Simulation summary

compound; symmetry; functional; remark; highest optical phonon frequency at Γ [1/cm]
cubic Ti3NbN; Pm-3m; DFT (PBEsol); without LO-TO splitting; 599
IrGa4Al; I4/mcm; DFT (PBEsol); without LO-TO splitting; 449